| compound | symmetry | case | theory | remark | result | measured |
|---|---|---|---|---|---|---|
| bare amorphous InGaZnO4 | - | surface Zn atom (bonded to 3 O, and to Cl of the adsorbate; 1.7 Å below the adsorbate-free surface's top heavy atom) beside intact adsorbed SiMe3Cl, coverage 0.86 per nm² | r2SCAN+rVV10 | one small patch, and a learned potential made the glass; at best metastable, as a reacted form is lower | shortest Zn–O bond length 1.89 Å; largest bonded Zn–O distance 2.00 Å; Zn–Cl bond length to the adsorbate 2.39 Å | - |
| methylated amorphous SiO2 as a model for SiOCH, with 2.8 Si–CH3 nm⁻² and 1.4 OH nm⁻² | - | SiHCl3 adsorbed, simulation cell cross-section 1.45 nm² | ωB97M-V//r2SCAN+rVV10 | not checked against measurements; one patch of a glass that a learned potential made; the slab may have a lower form | molecular adsorption energy (negative if bound) -0.54 eV | - |
| clean (110) facet of W | - | reaction CF3C2H4SH → C3H4F3S* + H* (by C-H scission), simulation cell cross-section 1.13 nm² | r2SCAN+rVV10 | - | C–H separation at the saddle point for the bond that breaks 1.51 Å; lower bound on ν_imag of the transition state 1091 1/cm | - |
| the aqueous half-reaction [RuF4(H2O)2]⁻ + e⁻ ⇌ [RuF4(H2O)2]²⁻ | - | - | PBE0-D3(BJ)/SMD//B3LYP-D4 with 12 explicit outer waters | the method's mean absolute error on like measurements is 0.19 V | standard redox potential (vs. SHE) -0.73 V | - |
| Si (silicon) | - | B interstitial, net magnetization 0 μB (q = +1), 1 μB (q = 0) | r²SCAN | one charge is never the lowest (negative U); this method missed its lab check | charge-state transition level (+1/0) referenced to the VBM 0.70 eV; charge-state transition level (+1/0) under the CBM 0.08 eV | Si (Fd-3m): defect level below the conduction band 0.12 eV (single crystal, for B, donor (0/+), interstitial B, electron-irradiated, approximate, EPR signal decay), defect level below the conduction band 0.13 eV (for B, interstitial B, single donor (0/+), negative-U) |
| amorphous multicomponent oxide with In, Ga and Zn cations in a mole ratio of 1:1:2 | - | O atom (bonded to 1 Ga and 3 Zn; 2.56 Å from the defect) at interstitial H (charge -1; as a hydroxyl; nearest metals Ga at 2.3 Å, Zn at 2.4 Å, Zn at 2.5 Å, Zn at 2.5 Å and In at 3.1 Å) | LAK on r2SCAN geometries | such values missed their lab check; a learned potential made the glass; it may ionize in a larger cell; metals trap two of the electrons, and in HSE06 such forms are almost never as stable as charge +1 | ¹⁷O quadrupole coupling C_Q (eQV_zz/h) -1.10 MHz | - |
| beta-silicon nitride | P6_3/m | Na replacing Si, charge state -3, free-carrier scattering neglected, defect concentration 1 × 10²⁰ cm⁻³, directionally averaged | r2SCAN + T-matrix and Boltzmann transport | this method missed its lab check on dopants that give free carriers; this method makes the pure crystal's conductivity far too high | lattice thermal conductivity κ_L at room temperature in the mass-only approximation for defect scattering 202 W/m-K | - |
| interstitial O2 molecule in amorphous In-Ga-Zn oxide (In:Ga:Zn = 4:1:1) | - | site: beside a void, form at q = 0: triplet O2, metal bonds: none on either O | r²SCAN | a learned potential made the glass; not checked against measurements, and a related check on crystals missed; one site in one model; in a larger cell the conduction band may take its electrons | charge-state transition level (0/−2) under the CBM -0.01 eV; charge-state transition level (−1/−2) under the CBM -0.35 eV | - |
| Co(0001) with adsorbed BOC(CH3)(CHC(CH3)(O)) | - | - | rev-vdW-DF2 | this method missed its lab check; some starts fell apart, so it may be short-lived | formation energy referenced to gas-phase BH3, H2O, CH4 and H2 2.80 eV | - |
| Ru2 Si2 Y1 | I4/mmm | single-crystalline, (001) top surface, I ∥ [100], specularity parameter p = 0 at all surfaces | r2SCAN + a Boltzmann size-effect model | not checked against measurements; its bulk resistivity comes from a calculation that missed its lab check | thin-film resistivity at 295 K and 5 nm thickness 33.9 μΩ-cm; thin-film resistivity at 295 K and 10 nm thickness 26.5 μΩ-cm; thin-film resistivity at 295 K and 20 nm thickness 22.4 μΩ-cm | - |
| the reaction Al(CH3)2Cl* → Al(CH3)Cl* + CH3* on Al/Co-terminated CoAl(110) precovered with 1.9 (EtCp) per nm² | - | 1.6 nm² cell | rev-vdW-DF2 | - | Al-C separation at the saddle point for the dissociating bond 2.17 Å; magnitude of the imaginary frequency at the transition state in the rigid-slab approximation 103 1/cm; net adsorbate charge at the transition state from Bader analysis -0.08 e; zero-point energy contribution to the forward activation barrier -0.03 eV | - |
| parallel bilayer of MoSe2 on WSe2 midway between AbA BcB and AbA CaC stacking | - | stacking read from the bottom up, capitals denote anions, lattice-matched by strain, electrostatically doped in a symmetric double-gate geometry, carrier temperature 300 K, ions clamped | rev-vdW-DF2 | not checked against measurements | electronic free energy with respect to AbA BcB stacking under hole doping of 3×10¹³ cm⁻² 18.27 meV per unit cell; electronic free energy with respect to AbA BcB stacking under hole doping of 1×10¹³ cm⁻² 17.79 meV per unit cell; electronic free energy with respect to AbA BcB stacking under hole doping of 0.3×10¹³ cm⁻² 17.56 meV per unit cell; electronic free energy relative to AbA BcB stacking with no carriers 17.46 meV per unit cell; electronic free energy minus that of the AbA BcB-stacked structure, both doped with 0.3×10¹³ electrons per square centimeter 17.41 meV per unit cell; electronic free energy minus that of the AbA BcB-stacked structure, both doped with 1×10¹³ electrons per square centimeter 17.29 meV per unit cell | - |